Simulation summary

At the LAK on r²SCAN geometries level, an In atom (bonded to 5 O; 3.84 Å from the defect) at an O vacancy holding one H (charge +1; as H on metal; the missing O was bonded to 2 In and 1 Ga; nearest metals In at 2.1 Å, In at 2.4 Å, Zn at 2.6 Å, Ga at 2.7 Å and Zn at 3.1 Å) in amorphous In-Ga-Zn oxide (In:Ga:Zn = 2:1:1) (remark: such values missed their lab check, which had only other elements; a learned potential made the glass) shows a quadrupole coupling constant C_Q of ¹¹⁵In of -278 MHz.

At the r²SCAN+rVV10 on rescaled rev-vdW-DF2 geometries level, Si/Ti-terminated Ti5Si3(0001) with one Ti atom 5.1 Å below the surface replaced by N (N relaxes off the site) (remark: the same calculation in rev-vdW-DF2 missed its lab check on pure metals; the slab may have a lower magnetic state) shows a N-on-Ti defect formation energy E_f (chemical potentials: gas-phase NH3 − 3/2 H2 for N, elemental solid for Ti) of 0.91 eV.

At the transition-state theory on ωB97M-V//r²SCAN+rVV10 level, H2O adsorbed on a full inhibitor layer of aniline (bound by aniline + OH* → C6H6N* + H2O; 2.3 per nm²) on hydroxylated (-111) surface of monoclinic ZrO2, with 4.5 bridging OH groups per nm² (1.33 nm² cell) (remark: r2SCAN+rVV10 missed its lab check on layers' densities and losses) shows a molecular desorption activation energy from the local Arrhenius slope at 250 °C of 0.84 eV, a log10 k_des (k_des in s⁻¹) for desorption of the intact molecule at 150 °C of 6.1, a log10 k_des (k_des in s⁻¹) for desorption of the intact molecule at 250 °C of 8.1, a log10 k_des (k_des in s⁻¹) for desorption of the intact molecule at 350 °C of 9.4 and a log10 k_des (k_des in s⁻¹) for desorption of the intact molecule at 450 °C of 10.3.

According to ωB97M-V//ωB97X-D3(BJ), the gas-phase dissociation Ru(C6H6)(C4H6)⁻ → Ru(C6H6)⁻ + 1,3-C4H6 (ligand: butadiene) (remark: not checked against measurements; the ion is at best metastable) has a dissociation energy at 0 K of 2.46 eV.